clean TiN(100) slab, adsorbed product of the step SiH3(NSi2H6) → SiH3* + NSi2H6*, surface coverage 0.86 nm⁻² by r²SCAN on r²SCAN+rVV10 geometries (remark: the program warned about the relaxation's electronic state; the product may have lower forms) → work function of the adsorbate-covered surface 3.19 eV
a-InGaZnO4 surface at a coverage of 6.9 OH/nm², band of the bend of OH bonded to Ga and In (the higher in wavenumber of 2 such; one mode per cell) at the reacting site before the step O-H* + O-SiMe2(NMe2)* → (O)2SiMe2* + HNMe2 (earlier: SiMe2(NMe2)2 binds at O-H and loses NMe2 as HNMe2), A_cell = 1.2 nm² by DFT (PBEsol) (remark: such values missed their lab check in r2SCAN+rVV10; one small patch, and a learned potential made the glass) → ν̃_harm 1328 cm-1
bare Ta(110), ordered monolayer of the alcohol C18H38O (R-OH → RO* + ½ H2, R = octadecyl), 3.72 molecules per nm², 2 per cell by rev-vdW-DF2 (remark: this kind of calculation missed its lab check) → monolayer thickness (top atom of the uncoated surface to top atom of the molecules, excluding H) 16.9 Å
hydroxylated (101) face of α-cristobalite SiO2 with 4.9 OH nm⁻² present as single silanols, band of the antisymmetric deformation of CH3 bonded to Hf (2 modes per cell) at the reacting site after the step O-H* + HfCp2Me2 → O-Hf(C5H5)2Me* + CH4, A_cell = 1.6 nm² by r²SCAN+rVV10 (remark: not checked against measurements; the product may have lower forms) → infrared intensity per cell for polarization perpendicular to the surface 2.6 km/mol